Computed values

Formula; Space group; Case; measured; Theory; Remark; Result
Ta₂O₅; No. 65; substitutional Se impurity at the O site (site 3 of 3), 3.33% Se; undoped Ta2O5 (phase not stated): band gap 3.9 eV; HSE06 hybrid DFT; -; "theoretical max. energy gap near EF 2.485 eV; theoretical energy separation between the highest filled and lowest empty states 2.485 eV"
Ga₅InP₄As₂; No. 8; neutral Ga-site vacancy (site 3 of 5), 36-atom cell; -; HSE06 hybrid DFT; doubtful: the moment doesn't fit the electron count, so bands are partly filled on this k-mesh; "theoretical max. energy gap near EF 1.106 eV; theoretical energy separation between the highest filled and lowest empty states 0.000 eV; net spin magnetic moment per cell 1.5 Bohr magnetons; max. atomic spin moment ms 0.360 Bohr magnetons"